Crystal; Method; Volume per atom [Å³ per atom]
full-Heusler TiRu₂Si; DFT (r2SCAN); 13.2